Computed values

Calculations on the aqueous conversion of [Al(NO3)(OH)(H2O)4]⁺ (octahedral, singlet, ligand bound by 1 O) to [Al(NO3)(OH)(H2O)3]⁺ (octahedral, singlet, ligand bound by 2 O) (balanced by liquid water; ligand, in any protonation state: nitrate) with LC-ωPBE-D3(BJ)/SMD//B3LYP-D4 with no outer waters (remark: not checked against measurements) yield a standard Gibbs energy change at 25 °C of 6.4 kJ/mol.

Calculations on a surface Si atom (bonded to 2 O and C; 1.8 Å below the adsorbate-free surface's top heavy atom) beside reacted atomic H (turned into CH4 (with CH3 from the slab, with no bond to the surface)) on amorphous SiO2 surface with Si-CH3 species at an areal density of 4.1 nm⁻² (coverage = 0.69/nm2) with PBEsol ΔSCF on r²SCAN+rVV10 geometries (remark: its lab check passed, but had no case like this; one small patch, and a learned potential made the glass; other products may be lower) yield a core-level Si 2p3/2 binding energy (from the vacuum level of the adsorbate-free surface, calibrated to one measured line) of 106.76 eV and a core-level Si 2p3/2 binding-energy shift (relative to the substrate's own line) of -1.07 eV.

With rev-vdW-DF2, we obtain for the reaction CO* → C* + O* on Ru/Si-terminated CsCl-type RuSi(110) (remark: a much lower path may exist) a C-O distance in the transition state (breaking bond) of 1.84 Å, a magnitude of the transition state's imaginary frequency (rigid slab) of 343 cm-1, a net Bader charge on the adsorbate in the transition state of -2.41 e and a zero-point correction to the forward barrier of -0.07 eV.

With HSE06, we obtain for an O vacancy near the interface of SiO2 on 4H-SiC(11-20) (1.7 Å into the amorphous SiO2 from interface 2, at a site bonded to 2 Si) (remark: one site in one model; the defect moves or rebonds away from this site; this method missed its lab check) a transition level above valence band of 4H-SiC (+2/0) of 1.09 eV, a transition level below conduction band of 4H-SiC (+2/0) of 2.04 eV, a transition level above valence band of amorphous SiO2 (+2/0) of 3.24 eV and a transition level below conduction band of amorphous SiO2 (+2/0) of 4.24 eV.

Calculations on a surface Ti atom (bonded to 5 N, and to Si of the adsorbate; 0.1 Å below the adsorbate-free surface's top heavy atom) beside reacted Si(nPr)Cl3 (split into C3H7Cl2Si (on Ti) and Cl (on Ti)) on TiN(100) (clean surface) (coverage = 0.86/nm2) with r²SCAN ΔSCF on r²SCAN+rVV10 geometries (remark: its lab check passed, but had no case like this; its calibration, in a metal, may not carry over; other products may be lower) yield a core-level Ti 2p3/2 binding energy (from the Fermi level, calibrated to one measured line) of 454.74 eV.

With LAK on r²SCAN geometries, we obtain for an O atom (neighbours Zn at 1.90 Å (which has 4 O), Ga at 1.98 Å (5 O), In at 2.16 Å (5 O), In at 2.26 Å (5 O); 2.76 Å from the defect) at an O vacancy holding one H (charge -1; as H on metal; the missing O was bonded to 2 In and 1 Ga; nearest metals Ga at 1.6 Å, In at 1.9 Å, In at 2.3 Å, In at 3.2 Å and Zn at 3.3 Å) in amorphous In-Ga-Zn-O (In:Ga:Zn = 1:2:1) (remark: such values missed their lab check; a learned potential made the glass; metals trap two of the electrons, and in HSE06 such forms are almost never as stable as charge +1) a quadrupole coupling C_Q of ¹⁷O of -2.00 MHz and a field-gradient asymmetry η of 0.52.

With RPBE//rev-vdW-DF2, we obtain for the surface reaction CF2O_ads → CFO_ads + F_ads on single-crystal Rh(111) (remark: no saddle was found on the path; the reactant is unbound in this method, so this means little) an energy of the proposed path's top above the adsorbed reactant of 0.07 eV.

Calculations on SrTiO3 perovskite (1 Ca_Ti + 1 O vacancy per 8 f.u.) (lowest-energy configuration found, zero stress, space group P1, pseudocubic axes with a ≤ b ≤ c) with r²SCAN+rVV10 (remark: not checked against measurements; omits the quantum motion that keeps real SrTiO3 non-polar; includes local shifts around the defects) yield a mean polar displacement of Ti along a of 0.025 Å, a mean polar displacement of Ti along b of 0.061 Å and a mean polar displacement of Ti along c of 0.061 Å.

With ωB97M-V//ωB97X-D3(BJ), we obtain for the dissociative attachment process e + WH2F3 → H⁻ + WHF3 in the gas phase (remark: not checked against measurements) a thermochemical threshold energy at 0 K of 1.35 eV.

With PBEsol ΔSCF on r²SCAN+rVV10 geometries, we obtain for a C atom (bonded to H, 2 C and Mg; C-C 1.40 to 1.45 Å, C-Mg 2.50 Å) of intact adsorbed MgCp2 on clean (0001) face of Al2O3 in the alpha phase (coverage = 0.73/nm2) (remark: not checked against measurements; partly dissociated, with a bond stretched by over 18%) a core-level C 1s binding-energy shift (relative to C bonded to H, 2 C and Mg in gaseous MgCp2) of -1.13 eV.

With ωB97X-D3(BJ), we obtain for gaseous SiMe (name: methylsilicon) a Si-C distance of 1.890 Å.

Calculations on the bimolecular gas-phase abstraction step SiCl3 + BBr3 → SiBrCl3 + BBr2 with transition-state theory with Eckart tunneling on ωB97M-V//ωB97X-D3(BJ) yield a log10 of the rate constant in cm³ molecule⁻¹ s⁻¹ (100 °C, high-pressure limit) of -22.0, a log10 of the rate constant in cm³ molecule⁻¹ s⁻¹ (200 °C, high-pressure limit) of -20.6, a log10 of the rate constant in cm³ molecule⁻¹ s⁻¹ (300 °C, high-pressure limit) of -19.6 and a log10 of the rate constant in cm³ molecule⁻¹ s⁻¹ (400 °C, high-pressure limit) of -18.9.

With rev-vdW-DF2, we obtain for HCHO adsorbed on Si-terminated ZrSi2(021) (axes c < a < b) a zero-point energy change on adsorption of 0.09 eV, a net Bader charge on the adsorbate of -1.14 e, a work function change on adsorption (one adsorbate per 0.92 nm²) of -0.08 eV and a highest harmonic wavenumber of the adsorbate of 2929 cm-1.

Calculations on an unsupported 8-cation-layer (111) slab cleaved from ferroelectric o-ZrO2 (Pca21) (bare slab, polar direction along c) with r²SCAN on r²SCAN+rVV10 geometries (remark: not checked against measurements; includes the effect of the field from its faces' net charge) yield an excess energy per surface area (mean of both faces, relative to the crystal) of 1.432 J/m² and an energy relative to the bulk monoclinic (P21/c) phase of 305.5 meV per cation.

Calculations on the gas-phase protolysis MoCl4 + HN(CH3)2 → Mo(N(CH3)2)Cl3 + HCl with PBE0-D3(BJ)//ωB97X-D3(BJ) (remark: the same calculation in ωB97M-V missed its lab check on activation energies) yield an activation enthalpy at 298 K (from separated reactants, triplet path) of 24.6 kJ/mol.

With transition-state theory with Eckart tunneling on PBE0-D3(BJ)//ωB97X-D3(BJ), we obtain for the bimolecular gas-phase abstraction step CF3 + SiHCl3 → CHF3 + SiCl3 a log10 of the rate constant in cm³ molecule⁻¹ s⁻¹ (100 °C, high-pressure limit) of -14.5, a log10 of the rate constant in cm³ molecule⁻¹ s⁻¹ (200 °C, high-pressure limit) of -14.3, a log10 of the rate constant in cm³ molecule⁻¹ s⁻¹ (300 °C, high-pressure limit) of -14.2 and a log10 of the rate constant in cm³ molecule⁻¹ s⁻¹ (400 °C, high-pressure limit) of -14.0.

Calculations on a H interstitial adjacent to a H interstitial in magnesium oxide (MgO) (space group Fm-3m) (charge +1, spin 1/2, about D2h symmetry, nucleus: Mg with 6 O at 2.03 to 2.14 Å, 2.03 Å from the atom with the most spin, mean of 4 alike) with DD-PBE0 on HSE06 geometries (remark: this charge is never the stable one) yield a quadrupole coupling eQVzz/h of ²⁵Mg of -3.58 MHz and a net spin on the atom (in its Voronoi cell) of 0.005 electrons.

Calculations on a F interstitial in ordered In0.75Al0.25As (space group P-43m) (atomically ordered alloy, growth limit most favourable to defect formation, fluorine chemical potential of -4.81 eV measured from the element) with r²SCAN+rVV10 with HSE06 band edges (remark: a lower state may be missing; not checked against measurements) yield a formation energy with Fermi level at valence band top (charge +1) of 2.16 eV, a formation energy with Fermi level at valence band top (charge -1) of 2.31 eV and a formation energy with Fermi level in mid gap of 1.79 eV.

With r²SCAN+rVV10//rev-vdW-DF2, we obtain for the conversion of acac* and O* into CH3C(O)CHC(CH2)O* and OH* over Pt(111) (acac: acetylacetonate) (remark: the same calculation in rev-vdW-DF2 missed its lab check; the barrier may be too low, as DFT didn't follow the whole path) an activation barrier from the separately adsorbed reactants of 0.97 eV.

With HSE06 on r²SCAN geometries, we obtain for a Ga atom (bonded to 4 O at 1.83 to 1.89 Å) in InGaZnO4 (amorphous) (quenched, defect-free, sample ID 5) (remark: such values missed their lab check; a learned potential made the glass; the sign means little, as η is near 1) a quadrupole coupling C_Q of ⁷¹Ga of -15.9 MHz.

Calculations on an In atom (neighbours O at 2.07, 2.12, 2.14, 2.19 and 2.24 Å; nearest metal Zn at 3.04 Å; 3.31 Å from the defect) at interstitial H (charge 0; as H on metal; nearest metals Zn at 1.7 Å, Zn at 1.8 Å, Zn at 2.5 Å, Zn at 3.1 Å and In at 3.3 Å) in amorphous In-Zn oxide (In:Zn = 1:2) with HSE06 on r²SCAN geometries (remark: a learned potential made the glass; the structure isn't a minimum in HSE06; this form is never the stable one in HSE06) yield a net s spin on the atom (in its PAW sphere) of -0.003 electrons, a net p spin on the atom (in its PAW sphere) of -0.002 electrons and a net d spin on the atom (in its PAW sphere) of 0.000 electrons.

Calculations on dissolved Pt in TiSi2 (space group Fddd) (rich limits set by the pure elements or spontaneous vacancies, ignoring other compounds) with PBEsol on r²SCAN geometries (remark: not checked against measurements) yield an equilibrium activation energy of diffusion as an interstitial, from its most stable site (Ti-rich) of 3.04 eV and an equilibrium activation energy of diffusion as an interstitial, from its most stable site (Si-rich) of 3.74 eV.

Calculations on sphalerite-structure GaN:Sc (50 at.% of cations) (zero external stress, random alloy modelled by one Ga24Sc24N48 SQS) with LDA (remark: not checked against measurements) yield an energy relative to the wurtzite phase of 96.7 meV per formula unit.

With scalar-relativistic r²SCAN, we obtain for an isolated pair of neutral Ar and Ba atoms (lowest electronic state found, spin-unrestricted) an expectation value of S² (2 Å apart) of 0.00, an expectation value of S² (2.2 Å apart) of 0.00, an expectation value of S² (2.4 Å apart) of 0.00, an expectation value of S² (2.6 Å apart) of 0.00, an expectation value of S² (2.8 Å apart) of 0.00 and an expectation value of S² (3 Å apart) of 0.00.

With LAK + Landauer transport, we obtain for the W2N (fcc metal with ordered N in half of its octahedral holes)(001) / bcc Mo(110) junction (stacking from bottom to top, 3:8 coincidence cell, strain ≤ 2%, close-packed rows rotated by 8° from one crystal to the next) (remark: the same calculation in r2SCAN missed its lab check on sharp joins of pure metals; an idealized interface; may not be converged; a lower structure may exist) a specific resistance of 3.33 fΩ m², a mean electron reflection probability (incident from the lower W2N) of 68.9 %, a mean electron reflection probability (incident from the upper Mo) of 80.0 % and a Landauer conductance per area of 0.2234 ×10¹⁵ S/m².

With DD-r²SCAN, we obtain for Fe on Hf's site in monoclinic HfO2 (space group P21/c) (in its lowest form at each charge) (remark: not checked against measurements) a relaxation volume (charge -1, Fermi level at the valence band top) of -1.0 Å³ and a relaxation volume (charge -1, Fermi level at the conduction band bottom) of -2.3 Å³.

Calculations on hydroxylated wurtzite ZnO(0001), with 5.6 bridging OH per nm², after adsorbing 7.4 HCl per nm² (1.08 nm² cell) with HSE06//r²SCAN+rVV10 (remark: a rebuilt layer, which a real surface needn't reach; the polar slab has an unscreened field) yield a shift of the vacuum level from the unmodified surface (against the potential deep in the slab) of 2.74 eV.

Calculations on a Ga atom (bonded to 4 O; 4.00 Å from the defect) at interstitial H (charge -1; as a hydroxyl; nearest metals Ga at 2.4 Å, Zn at 2.6 Å, In at 2.9 Å, Zn at 3.0 Å and Zn at 3.0 Å) in amorphous In-Ga-Zn-O (In:Ga:Zn = 1:3:2) with LAK on r²SCAN geometries (remark: such values missed their lab check; a learned potential made the glass; metals trap two of the electrons, and in HSE06 such forms are almost never as stable as charge +1; includes a lasting rearrangement of the glass) yield a quadrupole coupling C_Q of ⁷¹Ga of -10.9 MHz.

Calculations on a Zn atom (bonded to 4 O at 1.90 to 2.08 Å) in amorphous In-Ga-Zn-O (In:Ga:Zn = 2:1:1) (quenched, defect-free, sample ID 7) with LAK on r²SCAN geometries (remark: such values missed their lab check; a learned potential made the glass) yield a quadrupole coupling C_Q of ⁶⁷Zn of -21.4 MHz.

With rev-vdW-DF2, we obtain for O adatom on Ir(111) precovered with 5.0 O atoms per nm² (in-plane cell area 1.61 nm²) a shortest bond from adsorbate O to surface Ir of 2.02 Å.

With r²SCAN ΔSCF, we obtain for a F atom occupying an O lattice site adjacent to a N-on-O antisite defect in sinoite (disilicon dinitride oxide) (charge 0, atom: N with 2 Si at 1.62 Å, part of the defect) (remark: such values missed their lab check) a core-level N 1s binding-energy shift (relative to the perfect crystal) of -2.68 eV, an initial-state part of the N 1s shift (relative to the perfect crystal) of -2.39 eV and a final-state (screening) part of the N 1s shift (relative to the perfect crystal) of -0.29 eV.

Calculations on the gas-phase dissociative ionization e⁻ + GaMe(NMe3) → GaMe⁺ + NMe3 + 2 e⁻ with PBE0-D3(BJ)//ωB97X-D3(BJ) (remark: not checked against measurements) yield a thermochemical threshold energy at 0 K of 8.20 eV.